Simulation summary

| crystal | space group | method | real part ε1 of the complex permittivity for 633 nm light | ε2 at 633 nm |
|---|---|---|---|---|
| intermetallic MgHfCo₄ | F-43m | r2SCAN | -7.1 | 22 |
| Rh2In | Pnma | r2SCAN | -12 | 22 |